DFT results

crystal; space group; system; theory; remark; result; experiment
orthorhombic Hf2ZrGa3Al6; Fmmm; (001) plane strained biaxially by +1.6%; vdW-DF; -; computed Eg 0.00 eV; -
trigonal Ni2CuGa3; P-3m1; -; PBEsol; without LO-TO splitting; highest optical phonon frequency at Γ 222 cm-1; -
tetragonal SrMgPtGe2; I-4m2; (001) plane strained biaxially by +0.75%; HSE06; -; mean atomic volume 20.7 Å³/atom; -
hexagonal La2NiCuGe2; P-6m2; -; HSE06; -; enthalpy of formation -0.76 eV per atom; -
α-tetraphosphorus pentasulfide; -; -; HSE06+D3(BJ); -; computed Eg 3.24 eV; -
Nb3W5; Im-3m; -; PBEsol; -; "electronic density of states near the Fermi level (within about 0.2 eV) 0.465 states/eV per atom; Hill shear modulus 112.2 GPa; isotropic Young's modulus in the Voigt–Reuss–Hill (VRH) scheme 295.6 GPa; elastic modulus C11 456.7 GPa; elastic modulus C12 176.4 GPa; elastic modulus C44 96.62 GPa"; -
tetragonal CsRbH2Cl4; I422; -; PBEsol+D3; -; mean atomic volume 26.9 Å³/atom; -
monoclinic VHgBr4; C2/m; -; HSE06+D3(BJ); not the ground state; computed Eg 1.72 eV; -
rhombohedral WV2C2; R-3m; -; r2SCAN; -; electronic density of states near the Fermi level (within about 0.2 eV) 0.701 states/eV per atom; -
tetragonal MgRuPd2; P4/mmm; -; r2SCAN; -; "electronic density of states near the Fermi level (within about 0.2 eV) 1.151 states/eV per atom; ⟨vF⟩ 3.037 10⁵ m/s"; -
orthorhombic MgCd2Se3; Cmc2_1; (001) plane strained biaxially by +2%; HSE06; -; "computed minimum direct energy gap 2.087 eV; elastic strain energy 5.715 meV per atom; mean in-plane stress (negative in compression) 1.602 GPa"; -
tetragonal HfRu2In; P4/mmm; -; optB88-vdW; -; mean atomic volume 16.9 Å³/atom; -
tetragonal LiCu2N2; I4/mmm; -; PBEsol; -; lowest optical phonon frequency at Γ (imaginary shown as negative) -31.00 cm-1; -
cubic MgIn3O; Pm-3m; -; BEEF-vdW; -; "electronic density of states near the Fermi level (within about 0.4 eV) 0.462 states/eV per atom; maximum phonon frequency at Γ (simulation cell) 227.9 cm-1"; -
rhombohedral MgCdCu2O4; R3m; -; WC; doubtful: the run may have ended in a false, metastable or unconverged electronic or spin state; net spin moment 0.00 μ_B/atom; -
hexagonal vanadium monophosphide; P6_3/mmc; wurtzite starting geometry; PBEsol; doubtful: two programs disagree under PBEsol; "ρc (phonon-limited, 300 K) 17.03 μΩ cm; electron-phonon coupling parameter 0.492"; -
monoclinic TiSnSe2Te2; C2/m; in the HfSnSe2Te2 lattice; PBEsol; -; "mean distance to the closest neighbouring atom 2.693 Å; ⟨dNN⟩ (Ti site, 6-fold coordination) 2.654 Å"; -
orthorhombic strontium indium oxide; Pnma; -; MACE-MPA-0 (machine-learned potential); -; enthalpy of formation -2.12 eV per atom; -
trigonal Rh3P3I5Cl; P31m; -; HSE06+D3(BJ); -; enthalpy of formation -0.68 eV per atom; -
tetragonal Tl2CaGeS4; I-42m; -; PBEsol; -; lowest optical phonon frequency at Γ (imaginary shown as negative) 30.69 cm-1; -
tetragonal NbTi2Ru; P4/mmm; -; r2SCAN; -; "ρ0λ within the basal plane 7.079 10⁻¹⁶ Ω m²; ρλ figure of merit for c-axis transport 20.59 10⁻¹⁶ Ω m²"; -
tetragonal Mg2CdHgSe4; I-42m; -; LAK; -; directionally averaged hole effective mass (harmonic mean) 0.398 m_e; -
monoclinic GaAlB2AsP3; Pm; -; r2SCAN; -; "directionally averaged hole effective mass (harmonic mean) 0.264 m_e; maximum phonon frequency at Γ (simulation cell) 713.9 cm-1; alloy formation enthalpy from the Pm parent compounds GaAlB2P4 and GaAlB2As4 -31.75 meV per atom"; -
tetragonal ZrGa2Ge; I4/mmm; -; PET-OMAD-S (machine-learned potential); without LO-TO splitting; highest optical phonon frequency at Γ 246 cm-1; -
tetragonal Ti3FeRh2; P4/mmm; -; vdW-DF-C09; -; electronic density of states near the Fermi level (within about 0.4 eV) 0.923 states/eV per atom; -
CdSe; P42/mnm; -; HSE06; -; "ρ 5.206 g cm⁻³; mean distance to the closest neighbouring atom 2.635 Å; cell length a 7.477 Å; c-axis length 4.368 Å; ⟨dNN⟩ (Se site, 4-fold coordination) 2.666 Å"; CdSe (hexagonal, P63mc): density = 5.655 g/cm³ (single crystal, 298 K)
hexagonal sodium hexafluorozirconate(IV); P-62m; -; BLYP; -; enthalpy of formation -3.45 eV per atom; -
orthorhombic Ta4Pt; Fmmm; -; r2SCAN+D3(BJ); -; mean atomic volume 17.2 Å³/atom; -
monoclinic Ba2CaNbO6; C2/m; -; HSE12s; -; electronic density of states near the Fermi level (within about 0.2 eV) 0.762 states/eV per atom; -
SrCaNb2B8; Immm; -; r2SCAN; -; "ρ 5.105 g cm⁻³; mean distance to the closest neighbouring atom 2.074 Å; cell length a 3.122 Å; lattice constant b 5.408 Å; c-axis length 15.41 Å; ⟨dNN⟩ (Sr site, 18-fold coordination) 2.933 Å"; -
orthorhombic ZrW3B4; Pmm2; -; HSE06; doubtful: it includes the strain energy of another functional's geometry; enthalpy of formation -0.53 eV per atom; -
tetragonal Pt3Cu; I4/mmm; -; LDA; -; "electronic density of states near the Fermi level (within about 0.2 eV) 1.264 states/eV per atom; ⟨vF⟩ 2.581 10⁵ m/s"; -